Relaxed structures from a DFT study of these cases:
- bis(cyclopentadienyl)nickel adsorbed on a full inhibitor layer of (dimethylamino)trimethylsilane (bound by SiMe3(NMe2) → SiC5H14N* + ½ H2; 1.9 per nm²) on bare Ru(0001)
- the reaction NiCp2 → C10H9Ni* + H* (by C-H scission; NiCp2 = bis(cyclopentadienyl)nickel) at a full inhibitor layer of (dimethylamino)trimethylsilane (bound by SiMe3(NMe2) → SiC5H14N* + ½ H2; 1.9 per nm²) on bare Ru(0001)
- the reaction NiCp2 → Ni(C5H5)* + C5H5* (NiCp2 = bis(cyclopentadienyl)nickel) at a full inhibitor layer of (dimethylamino)trimethylsilane (bound by SiMe3(NMe2) → SiC5H14N* + ½ H2; 1.9 per nm²) on bare Ru(0001)
- the reaction [C5H14NSi]* + NiCp2 → C5H5* + [C5H14NSi]Ni(C5H5)* (NiCp2 = bis(cyclopentadienyl)nickel) at a full inhibitor layer of (dimethylamino)trimethylsilane (bound by SiMe3(NMe2) → SiC5H14N* + ½ H2; 1.9 per nm²) on bare Ru(0001)
- bis(cyclopentadienyl)nickel adsorbed on a full inhibitor layer of (dimethylamino)trimethylsilane (bound by SiMe3(NMe2) → SiC5H14N* + ½ H2; 1.9 per nm²), less one molecule per cell, on bare Ru(0001)
- the reaction NiCp2 → C10H9Ni* + H* (by C-H scission; NiCp2 = bis(cyclopentadienyl)nickel) at a full inhibitor layer of (dimethylamino)trimethylsilane (bound by SiMe3(NMe2) → SiC5H14N* + ½ H2; 1.9 per nm²), less one molecule per cell, on bare Ru(0001)

They can include metastable forms and reference structures, such as a clean host or a free molecule. Learned potentials proposed many of the starting structures, and made any amorphous part.

A slab (C20H38N2NiRu100Si2), relaxed in r2SCAN+rVV10 with the first 50 atoms held:
163
Lattice="13.485 0 0 -6.7425 11.6784 0 0 0 25" pbc="T T F"
Ru 0 1.557 6
Ru 2.697 1.557 6
Ru 5.394 1.557 6
Ru 8.091 1.557 6
Ru 10.788 1.557 6
Ru -1.349 3.893 6
Ru 1.348 3.893 6
Ru 4.045 3.893 6
Ru 6.742 3.893 6
Ru 9.439 3.893 6
Ru -2.697 6.229 6
Ru 0 6.229 6
Ru 2.697 6.229 6
Ru 5.394 6.229 6
Ru 8.091 6.229 6
Ru -4.046 8.564 6
Ru -1.349 8.564 6
Ru 1.348 8.564 6
Ru 4.045 8.564 6
Ru 6.742 8.564 6
Ru -5.394 10.9 6
Ru -2.697 10.9 6
Ru 0 10.9 6
Ru 2.697 10.9 6
Ru 5.394 10.9 6
Ru 1.348 0.779 8.126
Ru 4.045 0.779 8.126
Ru 6.742 0.779 8.126
Ru 9.439 0.779 8.126
Ru 12.136 0.779 8.126
Ru 0 3.114 8.126
Ru 2.697 3.114 8.126
Ru 5.394 3.114 8.126
Ru 8.091 3.114 8.126
Ru 10.788 3.114 8.126
Ru -1.349 5.45 8.126
Ru 1.348 5.45 8.126
Ru 4.045 5.45 8.126
Ru 6.742 5.45 8.126
Ru 9.439 5.45 8.126
Ru -2.697 7.786 8.126
Ru 0 7.786 8.126
Ru 2.697 7.786 8.126
Ru 5.394 7.786 8.126
Ru 8.091 7.786 8.126
Ru -4.046 10.121 8.126
Ru -1.349 10.121 8.126
Ru 1.348 10.121 8.126
Ru 4.045 10.121 8.126
Ru 6.742 10.121 8.126
Ru 5.393 1.543 10.232
Ru 0.002 1.576 10.247
Ru 2.699 1.567 10.237
Ru 6.744 3.88 10.229
Ru -0.003 6.227 10.248
Ru -4.044 8.564 10.224
Ru -1.339 8.565 10.231
Ru 4.042 8.563 10.242
Ru -5.389 10.917 10.245
Ru 2.698 10.896 10.247
Ru 5.379 10.897 10.246
Ru 8.082 1.561 10.26
Ru 10.778 1.569 10.251
Ru -1.339 3.891 10.258
Ru 1.344 3.888 10.252
Ru 4.048 3.898 10.251
Ru 9.433 3.905 10.268
Ru -2.707 6.223 10.257
Ru 2.696 6.234 10.254
Ru 5.392 6.23 10.258
Ru 8.083 6.242 10.282
Ru 1.348 8.574 10.265
Ru 6.747 8.551 10.281
Ru -2.689 10.895 10.253
Ru 0.01 10.885 10.263
Ru 1.295 0.779 12.332
Ru 4.004 0.785 12.273
Ru 6.737 0.798 12.278
Ru 9.442 0.809 12.286
Ru 12.128 0.761 12.288
Ru 2.678 3.082 12.275
Ru 5.41 3.099 12.326
Ru 8.121 3.109 12.297
Ru 10.754 3.147 12.295
Ru 6.729 5.422 12.349
Ru 9.445 5.43 12.322
Ru -1.343 5.463 12.281
Ru 1.316 5.475 12.285
Ru 4.019 5.457 12.333
Ru -2.686 7.755 12.312
Ru 0.019 7.763 12.29
Ru 2.7 7.775 12.285
Ru 5.412 7.792 12.336
Ru -4.051 10.126 12.298
Ru 4.06 10.08 12.276
Ru 6.714 10.148 12.282
Ru -1.322 10.172 12.34
Ru -0.007 3.15 12.422
Ru 8.075 7.858 12.411
Ru 1.405 10.141 12.402
C 0.058 0.247 14.042
H 12.405 0.443 14.154
C 5.352 4.317 14.213
C -4.39 8.858 14.222
H -4.205 9.98 14.248
H 5.375 3.176 14.267
Ni 7.092 6.776 14.347
H -2.217 8.268 14.32
C -1.262 10.788 14.408
H 5.661 0.198 14.537
H 9.663 0.336 14.497
H 3.146 4.462 14.498
C 4.097 4.979 14.534
C -3.263 7.967 14.481
H 6.877 10.899 14.464
H -2.082 3.996 14.75
H 0.029 7.502 14.731
N 1.638 10.338 14.702
H 2.97 2.199 14.831
H 11.329 2.229 14.786
N -0.191 3.059 14.779
H 3.674 9.765 14.781
H 7.965 0.744 14.861
H 2.527 8.423 14.853
H -2.248 10.624 14.862
C 6.398 5.005 14.985
C 8.765 0.034 15.074
H -0.055 5.143 15.051
C 8.003 8.39 15.095
C -1.617 3.096 15.174
H 1.487 4.294 15.172
C 2.703 9.446 15.19
Si 0.596 1.511 15.305
H 7.295 4.474 15.288
C 0.431 4.236 15.419
C -3.646 7.017 15.44
H 7.195 9.037 15.42
Si 0.022 9.944 15.427
C 4.363 6.015 15.46
C 2.413 1.739 15.651
C -0.06 8.092 15.655
H 2.851 0.746 15.799
C 5.723 6.022 15.781
H -3.012 6.226 15.82
H 3.611 6.645 15.916
C 8.518 7.276 15.854
H 9.035 0.097 16.138
H -1.007 7.825 16.131
H -1.726 3.129 16.266
H 0.744 7.77 16.324
H 2.77 9.469 16.29
H 0.322 4.194 16.514
H 2.571 2.316 16.568
H 6.113 6.531 16.651
H 8.084 6.86 16.752
H 12.275 0.74 16.876
C -0.155 1.013 16.958
H 6.72 0.051 17.197
C 0.009 10.638 17.178
H 0.383 0.136 17.331
H -0.063 1.794 17.718
H -0.895 10.279 17.681
H 0.862 10.31 17.778

A slab (C20H38N2NiRu100Si2), relaxed in r2SCAN+rVV10 with the first 50 atoms held:
163
Lattice="13.485 0 0 -6.7425 11.6784 0 0 0 25" pbc="T T F"
Ru 0 1.557 6
Ru 2.697 1.557 6
Ru 5.394 1.557 6
Ru 8.091 1.557 6
Ru 10.788 1.557 6
Ru -1.349 3.893 6
Ru 1.348 3.893 6
Ru 4.045 3.893 6
Ru 6.742 3.893 6
Ru 9.439 3.893 6
Ru -2.697 6.229 6
Ru 0 6.229 6
Ru 2.697 6.229 6
Ru 5.394 6.229 6
Ru 8.091 6.229 6
Ru -4.046 8.564 6
Ru -1.349 8.564 6
Ru 1.348 8.564 6
Ru 4.045 8.564 6
Ru 6.742 8.564 6
Ru -5.394 10.9 6
Ru -2.697 10.9 6
Ru 0 10.9 6
Ru 2.697 10.9 6
Ru 5.394 10.9 6
Ru 1.348 0.779 8.126
Ru 4.045 0.779 8.126
Ru 6.742 0.779 8.126
Ru 9.439 0.779 8.126
Ru 12.136 0.779 8.126
Ru 0 3.114 8.126
Ru 2.697 3.114 8.126
Ru 5.394 3.114 8.126
Ru 8.091 3.114 8.126
Ru 10.788 3.114 8.126
Ru -1.349 5.45 8.126
Ru 1.348 5.45 8.126
Ru 4.045 5.45 8.126
Ru 6.742 5.45 8.126
Ru 9.439 5.45 8.126
Ru -2.697 7.786 8.126
Ru 0 7.786 8.126
Ru 2.697 7.786 8.126
Ru 5.394 7.786 8.126
Ru 8.091 7.786 8.126
Ru -4.046 10.121 8.126
Ru -1.349 10.121 8.126
Ru 1.348 10.121 8.126
Ru 4.045 10.121 8.126
Ru 6.742 10.121 8.126
Ru 0 1.566 10.249
Ru 8.088 1.551 10.232
Ru 10.772 1.558 10.237
Ru 4.031 3.892 10.247
Ru 6.734 3.887 10.25
Ru -2.683 6.228 10.215
Ru 0.001 6.225 10.248
Ru 2.692 6.225 10.246
Ru 5.399 6.233 10.217
Ru -1.347 8.559 10.236
Ru 4.041 8.561 10.241
Ru -2.707 10.898 10.25
Ru 2.689 10.905 10.249
Ru 5.38 10.892 10.24
Ru 2.689 1.561 10.25
Ru 5.405 1.564 10.264
Ru -1.338 3.881 10.261
Ru 1.342 3.879 10.268
Ru 9.434 3.893 10.259
Ru 8.105 6.236 10.259
Ru 6.75 8.542 10.285
Ru -4.054 8.561 10.252
Ru 1.345 8.577 10.259
Ru -5.391 10.909 10.253
Ru 0.018 10.901 10.254
Ru 6.714 0.727 12.343
Ru 12.101 0.745 12.281
Ru 1.27 0.765 12.349
Ru 4.024 0.773 12.283
Ru 9.422 0.801 12.287
Ru 2.685 3.082 12.3
Ru 8.113 3.102 12.294
Ru 10.749 3.115 12.286
Ru 6.73 5.414 12.332
Ru 9.535 5.394 12.286
Ru -1.346 5.457 12.282
Ru 1.319 5.469 12.285
Ru 4.007 5.477 12.348
Ru 0.006 7.745 12.28
Ru -2.684 7.751 12.326
Ru 2.678 7.779 12.271
Ru 5.345 7.809 12.305
Ru -4.05 10.135 12.332
Ru -1.33 10.135 12.28
Ru 4.03 10.081 12.274
Ru 6.705 10.13 12.282
Ru -0.002 3.129 12.411
Ru 5.35 3.105 12.392
Ru 1.394 10.112 12.407
Ru 8.061 7.821 12.452
C -0.068 0.159 14.005
H 12.26 0.362 14.095
C -0.992 11.592 14.097
Ni 8.237 5.874 14.227
C -4.197 8.812 14.157
H -4.017 9.949 14.223
H -1.377 10.505 14.181
C 5.871 3.665 14.445
C 6.314 5.082 14.426
C 5.077 5.88 14.385
C -3.074 7.894 14.441
H 6.722 10.793 14.4
H 4.906 0.489 14.529
C 4.444 3.628 14.468
C 3.941 5.011 14.458
H 5.053 6.918 14.709
H 11.293 2.651 14.815
N -0.091 2.996 14.797
H -1.705 4.351 14.799
H 1.644 7.968 14.806
C 8.11 8.305 14.82
H 3.458 9.426 14.845
N 1.452 10.067 14.754
H 3.881 2.806 14.884
H 6.497 2.888 14.859
H 3.005 5.314 14.902
H -2.16 8.326 14.85
H -0.024 8.541 14.863
H 3.248 11.183 14.92
H 8.675 1.683 14.994
H 0.588 4.985 14.965
H 7.209 8.875 14.997
H 2.821 1.201 15.079
H 1.844 3.741 15.124
C -1.462 3.366 15.211
C -3.667 6.792 15.24
C 0.99 8.743 15.222
H 6.994 5.325 15.308
C 2.833 10.231 15.254
Si 0.373 1.331 15.365
C 0.82 3.995 15.38
Si 0.376 11.406 15.352
C 8.503 7.172 15.637
C 8.16 1.204 15.832
H -3.043 6.105 15.797
C 2.141 1.162 15.931
H 7.523 1.949 16.316
H -1.555 3.404 16.305
H 1.007 8.677 16.318
H 2.232 0.163 16.37
H 2.868 10.178 16.353
H 0.72 4.039 16.476
H 7.985 6.872 16.541
H 8.901 0.9 16.578
H 11.734 0.915 16.643
H 2.441 1.887 16.69
H -1.082 9.993 16.841
C 12.802 0.936 16.872
C -0.412 10.846 16.967
H 6.341 11.623 17.238
H -1.012 11.675 17.356
H -0.529 1.641 17.694
H 0.323 10.592 17.736

A slab (C10H28N2Ru100Si2), relaxed in r2SCAN+rVV10 with the first 50 atoms held:
142
Lattice="13.485 0 0 -6.7425 11.6784 0 0 0 25" pbc="T T F"
Ru 0 1.557 6
Ru 2.697 1.557 6
Ru 5.394 1.557 6
Ru 8.091 1.557 6
Ru 10.788 1.557 6
Ru -1.349 3.893 6
Ru 1.348 3.893 6
Ru 4.045 3.893 6
Ru 6.742 3.893 6
Ru 9.439 3.893 6
Ru -2.697 6.229 6
Ru 0 6.229 6
Ru 2.697 6.229 6
Ru 5.394 6.229 6
Ru 8.091 6.229 6
Ru -4.046 8.564 6
Ru -1.349 8.564 6
Ru 1.348 8.564 6
Ru 4.045 8.564 6
Ru 6.742 8.564 6
Ru -5.394 10.9 6
Ru -2.697 10.9 6
Ru 0 10.9 6
Ru 2.697 10.9 6
Ru 5.394 10.9 6
Ru 1.348 0.779 8.126
Ru 4.045 0.779 8.126
Ru 6.742 0.779 8.126
Ru 9.439 0.779 8.126
Ru 12.136 0.779 8.126
Ru 0 3.114 8.126
Ru 2.697 3.114 8.126
Ru 5.394 3.114 8.126
Ru 8.091 3.114 8.126
Ru 10.788 3.114 8.126
Ru -1.349 5.45 8.126
Ru 1.348 5.45 8.126
Ru 4.045 5.45 8.126
Ru 6.742 5.45 8.126
Ru 9.439 5.45 8.126
Ru -2.697 7.786 8.126
Ru 0 7.786 8.126
Ru 2.697 7.786 8.126
Ru 5.394 7.786 8.126
Ru 8.091 7.786 8.126
Ru -4.046 10.121 8.126
Ru -1.349 10.121 8.126
Ru 1.348 10.121 8.126
Ru 4.045 10.121 8.126
Ru 6.742 10.121 8.126
Ru 2.694 1.561 10.241
Ru 8.092 1.555 10.228
Ru 10.778 1.561 10.248
Ru 6.74 3.893 10.245
Ru 5.393 6.23 10.25
Ru -1.348 8.553 10.244
Ru 4.043 8.562 10.248
Ru -2.71 10.896 10.242
Ru 0.012 10.897 10.249
Ru 5.385 10.891 10.247
Ru 0.005 1.567 10.252
Ru 5.405 1.562 10.254
Ru -1.341 3.888 10.259
Ru 1.347 3.884 10.264
Ru 4.044 3.892 10.256
Ru 9.438 3.896 10.257
Ru -2.701 6.227 10.254
Ru -0.003 6.228 10.253
Ru 2.695 6.227 10.254
Ru 8.092 6.229 10.251
Ru -4.051 8.565 10.25
Ru 1.345 8.574 10.26
Ru 6.741 8.556 10.258
Ru -5.387 10.906 10.257
Ru 2.688 10.902 10.257
Ru 12.121 0.748 12.292
Ru 1.293 0.759 12.34
Ru 4.054 0.792 12.306
Ru 6.7 0.752 12.334
Ru 9.428 0.809 12.289
Ru 2.723 3.113 12.295
Ru 8.084 3.118 12.297
Ru 10.745 3.121 12.294
Ru 5.387 3.151 12.303
Ru 4.045 5.447 12.307
Ru 6.739 5.444 12.302
Ru 9.434 5.445 12.305
Ru -1.365 5.478 12.295
Ru 1.359 5.465 12.295
Ru -2.709 7.772 12.305
Ru -0.011 7.751 12.297
Ru 2.712 7.758 12.292
Ru 5.386 7.772 12.307
Ru 8.097 7.782 12.305
Ru -4.05 10.083 12.3
Ru -1.378 10.122 12.298
Ru 4.035 10.092 12.29
Ru 6.758 10.11 12.316
Ru 0.007 3.145 12.409
Ru 1.385 10.119 12.41
C 0.04 0.219 14.035
C -1.113 11.618 14.031
H 12.384 0.434 14.148
H -1.467 10.521 14.176
H 4.786 0.514 14.474
H 6.866 10.875 14.476
N -0.021 3.105 14.725
N 1.369 10.161 14.721
H 8.793 1.622 14.838
H 11.407 2.559 14.84
H -1.762 4.303 14.802
H 1.517 8.057 14.841
H -0.145 8.671 14.879
H 3.369 9.503 14.915
H 3.175 11.266 14.906
H 3.007 2.083 14.958
H 1.842 4.112 14.953
H 0.413 5.158 14.951
C -1.406 3.346 15.198
C 0.876 8.857 15.226
Si 0.595 1.483 15.292
C 0.809 4.194 15.291
C 2.738 10.332 15.26
Si 0.298 11.537 15.26
C 8.036 1.399 15.596
H 7.347 2.249 15.6
H 2.776 0.515 15.729
C 2.412 1.547 15.701
H -1.451 3.382 16.293
H 0.894 8.828 16.323
H 0.78 4.177 16.391
H 2.73 10.326 16.36
H 8.515 1.34 16.579
H 2.575 1.995 16.685
H 12.145 0.888 16.778
H -1.147 10.229 16.846
C -0.272 1.072 16.909
C -0.458 11.073 16.917
H 0.173 0.156 17.308
H 5.714 0.255 17.278
H -0.152 1.849 17.669
H 0.293 10.841 17.677

A slab (C20H38N2NiRu100Si2), relaxed in r2SCAN+rVV10 with the first 50 atoms held:
163
Lattice="13.485 0 0 -6.7425 11.6784 0 0 0 25" pbc="T T F"
Ru 0 1.557 6
Ru 2.697 1.557 6
Ru 5.394 1.557 6
Ru 8.091 1.557 6
Ru 10.788 1.557 6
Ru -1.349 3.893 6
Ru 1.348 3.893 6
Ru 4.045 3.893 6
Ru 6.742 3.893 6
Ru 9.439 3.893 6
Ru -2.697 6.229 6
Ru 0 6.229 6
Ru 2.697 6.229 6
Ru 5.394 6.229 6
Ru 8.091 6.229 6
Ru -4.046 8.564 6
Ru -1.349 8.564 6
Ru 1.348 8.564 6
Ru 4.045 8.564 6
Ru 6.742 8.564 6
Ru -5.394 10.9 6
Ru -2.697 10.9 6
Ru 0 10.9 6
Ru 2.697 10.9 6
Ru 5.394 10.9 6
Ru 1.348 0.779 8.126
Ru 4.045 0.779 8.126
Ru 6.742 0.779 8.126
Ru 9.439 0.779 8.126
Ru 12.136 0.779 8.126
Ru 0 3.114 8.126
Ru 2.697 3.114 8.126
Ru 5.394 3.114 8.126
Ru 8.091 3.114 8.126
Ru 10.788 3.114 8.126
Ru -1.349 5.45 8.126
Ru 1.348 5.45 8.126
Ru 4.045 5.45 8.126
Ru 6.742 5.45 8.126
Ru 9.439 5.45 8.126
Ru -2.697 7.786 8.126
Ru 0 7.786 8.126
Ru 2.697 7.786 8.126
Ru 5.394 7.786 8.126
Ru 8.091 7.786 8.126
Ru -4.046 10.121 8.126
Ru -1.349 10.121 8.126
Ru 1.348 10.121 8.126
Ru 4.045 10.121 8.126
Ru 6.742 10.121 8.126
Ru 5.397 1.546 10.228
Ru 0 1.574 10.247
Ru 2.701 1.561 10.237
Ru 6.741 3.877 10.228
Ru -0.003 6.229 10.245
Ru -4.041 8.576 10.225
Ru -1.346 8.562 10.223
Ru 4.042 8.56 10.245
Ru -5.382 10.92 10.247
Ru -2.688 10.895 10.238
Ru 2.698 10.896 10.244
Ru 5.38 10.9 10.242
Ru 8.084 1.559 10.259
Ru 10.781 1.569 10.252
Ru -1.341 3.891 10.258
Ru 1.342 3.887 10.251
Ru 4.042 3.895 10.252
Ru 9.429 3.903 10.269
Ru -2.708 6.223 10.258
Ru 2.694 6.234 10.256
Ru 5.394 6.224 10.261
Ru 8.084 6.234 10.272
Ru 1.347 8.573 10.267
Ru 6.748 8.558 10.272
Ru 0.012 10.883 10.263
Ru 4.009 0.789 12.28
Ru 6.713 0.766 12.309
Ru 9.447 0.808 12.288
Ru 12.132 0.761 12.292
Ru 2.668 3.095 12.278
Ru 5.379 3.113 12.315
Ru 8.121 3.105 12.294
Ru 10.752 3.149 12.293
Ru 9.436 5.43 12.319
Ru -1.348 5.477 12.279
Ru 1.317 5.479 12.286
Ru 4.027 5.463 12.331
Ru -2.689 7.766 12.313
Ru 0.012 7.77 12.287
Ru 2.691 7.777 12.288
Ru 5.41 7.794 12.325
Ru 4.073 10.077 12.269
Ru 6.71 10.132 12.274
Ru -1.29 10.162 12.34
Ru 1.279 0.796 12.381
Ru -0.012 3.17 12.417
Ru 6.727 5.414 12.36
Ru 8.071 7.815 12.361
Ru -4.056 10.101 12.369
Ru 1.427 10.126 12.403
H -4.081 11.676 13.343
C -4.279 8.896 14.001
C 0.027 0.36 14.095
H 6.294 0.544 14.236
H 12.371 0.524 14.184
H 5.328 3.199 14.248
C 5.395 4.34 14.178
C -0.997 11.211 14.2
H -2.122 8.378 14.349
Ni 7.246 6.713 14.375
H 10.021 0.115 14.451
H 3.204 4.653 14.525
C -3.168 8.103 14.503
H 6.893 11.027 14.521
C 4.199 5.08 14.568
H -1.968 11.478 14.644
H -2.106 4.144 14.736
N 1.735 10.369 14.713
H 8.413 0.821 14.78
H 11.288 2.374 14.759
N -0.223 3.183 14.768
C 8.067 8.522 14.848
H 3.65 9.479 14.82
H 2.928 2.331 14.853
C 6.514 4.938 14.936
H 2.304 8.341 14.934
H -0.075 5.274 14.994
H -0.16 7.785 15.013
H 7.192 9.147 14.985
C 2.342 11.676 15.03
H 1.462 4.414 15.12
C -1.651 3.237 15.154
H 7.382 4.337 15.188
C 2.644 9.333 15.237
Si 0.55 1.647 15.336
C 0.408 4.37 15.379
Si 0.068 10.272 15.403
C 4.563 6.05 15.524
C -3.591 7.321 15.593
C 2.364 1.896 15.683
C 5.934 5.952 15.804
C 8.539 7.584 15.847
H 2.804 0.911 15.874
C -0.227 8.486 15.854
H 3.869 6.703 16.037
H 9.349 0.069 16.094
H -1.767 3.262 16.246
H -2.955 6.681 16.192
H -1.204 8.374 16.324
H 2.713 9.384 16.335
H 0.306 4.353 16.474
H 2.507 2.509 16.578
H 0.527 8.198 16.593
H 6.372 6.343 16.711
H 8.051 7.361 16.784
H 6.925 0.581 16.941
H 12.23 0.916 16.927
C -0.2 1.189 17
C 0.052 11.182 17.051
H 0.337 0.32 17.391
H -0.919 11.017 17.528
H -0.106 1.987 17.742
H 0.816 10.813 17.742

A slab (C20H38N2NiRu100Si2), relaxed in r2SCAN+rVV10 with the first 50 atoms held:
163
Lattice="13.485 0 0 -6.7425 11.6784 0 0 0 25" pbc="T T F"
Ru 0 1.557 6
Ru 2.697 1.557 6
Ru 5.394 1.557 6
Ru 8.091 1.557 6
Ru 10.788 1.557 6
Ru -1.349 3.893 6
Ru 1.348 3.893 6
Ru 4.045 3.893 6
Ru 6.742 3.893 6
Ru 9.439 3.893 6
Ru -2.697 6.229 6
Ru 0 6.229 6
Ru 2.697 6.229 6
Ru 5.394 6.229 6
Ru 8.091 6.229 6
Ru -4.046 8.564 6
Ru -1.349 8.564 6
Ru 1.348 8.564 6
Ru 4.045 8.564 6
Ru 6.742 8.564 6
Ru -5.394 10.9 6
Ru -2.697 10.9 6
Ru 0 10.9 6
Ru 2.697 10.9 6
Ru 5.394 10.9 6
Ru 1.348 0.779 8.126
Ru 4.045 0.779 8.126
Ru 6.742 0.779 8.126
Ru 9.439 0.779 8.126
Ru 12.136 0.779 8.126
Ru 0 3.114 8.126
Ru 2.697 3.114 8.126
Ru 5.394 3.114 8.126
Ru 8.091 3.114 8.126
Ru 10.788 3.114 8.126
Ru -1.349 5.45 8.126
Ru 1.348 5.45 8.126
Ru 4.045 5.45 8.126
Ru 6.742 5.45 8.126
Ru 9.439 5.45 8.126
Ru -2.697 7.786 8.126
Ru 0 7.786 8.126
Ru 2.697 7.786 8.126
Ru 5.394 7.786 8.126
Ru 8.091 7.786 8.126
Ru -4.046 10.121 8.126
Ru -1.349 10.121 8.126
Ru 1.348 10.121 8.126
Ru 4.045 10.121 8.126
Ru 6.742 10.121 8.126
Ru 8.088 1.549 10.232
Ru 0 1.564 10.247
Ru 10.773 1.558 10.236
Ru 4.032 3.892 10.248
Ru 6.734 3.886 10.248
Ru -2.684 6.226 10.217
Ru 0.001 6.225 10.246
Ru 2.693 6.225 10.247
Ru 5.401 6.231 10.218
Ru -4.053 8.574 10.249
Ru -1.349 8.561 10.236
Ru 4.039 8.56 10.24
Ru -2.707 10.903 10.24
Ru 2.688 10.902 10.248
Ru 5.378 10.894 10.238
Ru 2.692 1.558 10.254
Ru 5.409 1.563 10.262
Ru -1.339 3.879 10.261
Ru 1.34 3.877 10.266
Ru 9.433 3.892 10.258
Ru 8.105 6.229 10.251
Ru 6.749 8.546 10.281
Ru 1.346 8.575 10.258
Ru -5.386 10.912 10.252
Ru 0.021 10.902 10.254
Ru 6.716 0.722 12.342
Ru 12.1 0.744 12.282
Ru 4.034 0.777 12.301
Ru 9.42 0.8 12.286
Ru 2.686 3.097 12.298
Ru 8.111 3.096 12.291
Ru 10.746 3.114 12.285
Ru 6.739 5.414 12.338
Ru 9.531 5.395 12.288
Ru -1.346 5.456 12.28
Ru 1.319 5.465 12.283
Ru 4.011 5.473 12.349
Ru -2.691 7.75 12.31
Ru 0.004 7.747 12.277
Ru 2.679 7.778 12.271
Ru 5.345 7.806 12.301
Ru -1.325 10.127 12.283
Ru 4.035 10.079 12.272
Ru 6.698 10.117 12.28
Ru 1.254 0.772 12.393
Ru -0.004 3.135 12.41
Ru 5.346 3.107 12.393
Ru 8.063 7.805 12.411
Ru -4.04 10.091 12.397
Ru 1.393 10.108 12.407
H -4.087 11.674 13.343
C -0.102 0.209 14.028
C -4.153 8.857 14.021
H 12.221 0.377 14.101
C -0.972 11.592 14.107
Ni 8.241 5.933 14.235
H -1.397 10.522 14.187
C 5.913 3.678 14.448
C 6.338 5.1 14.434
C 5.091 5.882 14.386
C -3.064 7.938 14.419
H 6.728 10.849 14.422
H 4.939 0.508 14.538
C 4.487 3.621 14.473
C 3.965 4.999 14.459
H 5.053 6.919 14.712
C 8.148 8.411 14.709
H 11.257 2.777 14.799
N -0.117 3.059 14.794
H -1.692 4.463 14.779
H 1.677 7.956 14.799
H -2.123 8.355 14.776
H 7.231 8.974 14.819
H 3.483 9.428 14.827
N 1.471 10.055 14.752
H 3.936 2.795 14.897
H 6.551 2.906 14.85
H 0.62 5.03 14.927
H 3.03 5.292 14.911
H 0.005 8.519 14.87
H 3.26 11.184 14.912
H 8.69 1.664 15.01
H 1.837 3.752 15.125
H 2.775 1.342 15.222
C -1.478 3.473 15.195
C 1.021 8.727 15.22
C 2.855 10.227 15.243
H 7.012 5.356 15.319
C -3.676 6.901 15.283
Si 0.303 1.393 15.392
C 0.819 4.042 15.365
Si 0.391 11.387 15.36
C 8.489 7.311 15.599
C 8.172 1.184 15.846
H -3.08 6.245 15.906
C 2.047 1.228 16.023
H 7.53 1.929 16.325
H -1.579 3.519 16.288
H 1.047 8.659 16.316
H 2.897 10.169 16.341
H 2.147 0.202 16.393
H 0.71 4.112 16.459
H 7.933 7.056 16.496
H 8.909 0.884 16.596
H 11.616 1.011 16.596
H 2.279 1.909 16.844
H -1.066 9.959 16.833
C 12.676 1.016 16.861
C -0.396 10.811 16.969
H 12.93 0.019 17.234
H -0.997 11.636 17.365
H -0.672 1.717 17.689
H 0.34 10.55 17.735
